chalcopyrite copper gallium telluride by r2SCAN → direction-averaged CLTE at room temperature (full QHA with r2SCAN) 11.0 ppm/K, absolute ratio of negative- to positive-Grüneisen mode contributions to thermal expansion at room temperature, calculated with r²SCAN 6 % [measured: linear thermal expansion coefficient = 6.9 10⁻⁶/K]
cubic ordered Hg0.25Cd0.75Te (space group P-43m, No. 215) by r2SCAN → mean atomic volume 35.3 Å³ per atom
tetragonal MnO10Pa4 (space group I4/m, No. 87) by Boltzmann equation in r2SCAN+U → relative contribution of phonon coherences to the lattice thermal conductivity at room temperature (BTE, r2SCAN+U) 19.00 %, mean phonon Γ/ω at room temperature (r2SCAN+U BTE) 5.60 %
A15 SbTa3 (110) by r2SCAN → specific surface energy 2.08 J m⁻²
Sn2Te3 (space group R-3m) by r2SCAN+rVV10 → calculated band-gap energy 0.00 eV
monoclinic Au5Mn2 (space group C2/m, No. 12) by r2SCAN → formation energy from the elements -0.26 eV per atom
monoclinic Cu2GeS3TeZn (space group Cm, No. 8) by r2SCAN → elastic shear modulus 33 GPa, Young modulus 86 GPa
BaFeF4 (space group Cmc21), (041) surface by r2SCAN+rVV10 (remark: may be polar) → specific surface energy 0.62 J m⁻²
orthorhombic GeLiO4Rh (100) (space group Imma, No. 74) by r2SCAN → specific surface energy 1.51 J m⁻²
tetragonal CuF4Sr (space group I4/mcm, No. 140) by r2SCAN → largest site-resolved magnetic moment 0.76 μB, saturation magnetic polarisation J_s 0.00 T, energy of the lowest non-ferromagnetic order relative to the ferromagnetic state -1 meV per magnetic atom
cubic GaSc4Zn3 (space group Im-3m, No. 229) by r2SCAN → average interband ε_2 from 800 to 2500 nm 10.5, average C_abs/V of a small sphere in water (λ = 700–1350 nm) 4.3 μm² per μm³, average C_abs/V of a small sphere in water (λ = 400–700 nm) 15.6 μm² per μm³
monoclinic CoSbTe (space group P2/m, No. 10) by r2SCAN+rVV10 → mean atomic volume 20.7 Å³ per atom